HfZr8 (P6/mmm) was studied in r²SCAN, where its formation energy per atom equals -0.01 eV per atom.